[DD-PBE0 on HSE06 geometries] θ-Al2O3 [C2/m], V_Al-V_O complex, charge +1, spin 1, on the Al site with 4 O at a mean 1.77 Å and the O site with 3 Al at a mean 1.83 Å, about C1 symmetry, nucleus: Al with 6 O at 1.85 to 1.99 Å, 1.89 Å from the atom with the most spin, mean of 2 alike (remark: the isotropic part lacks core polarization): isotropic hyperfine parameter a for ²⁷Al = -12.2 MHz, ²⁷Al anisotropic hyperfine constant b (A∥ = a + 2b) = 0.59 MHz
[HSE] wurtzite AlN [P63mc], B on Al's site next to a vacancy of Al, charge -2, spin 1/2, about C1 symmetry, nucleus: Al with 4 N at 1.87 to 1.92 Å, 4.29 Å from the atom with the most spin (remark: the isotropic part lacks core polarization): isotropic hyperfine parameter a for ²⁷Al = 15.3 MHz, ²⁷Al anisotropic hyperfine constant b (A∥ = a + 2b) = 2.52 MHz